formula	system	functional	remark	200 °C forward rate constant, log10(k/s⁻¹)	300 °C forward rate constant, log10(k/s⁻¹)	400 °C forward rate constant, log10(k/s⁻¹)
reaction Rh(C2H4)2(Cp)* → Rh(C2H4)2* + (Cp)* on Rh(211) precovered with 11.2 H per nm²	surface cell area 1.78 nm²	harmonic transition-state theory on r2SCAN+rVV10//rev-vdW-DF2	the same calculation in rev-vdW-DF2 missed its lab check on clean surfaces' barriers; an adsorbate's ring lies on the surface, and has nearly left its metal; an adsorbed state may be short-lived; no saddle, as the path falls straight to the products; the slab's lower magnetic state isn't used; may be too fast, as any rise to the separated fragments isn't counted	12.5	12.6	12.8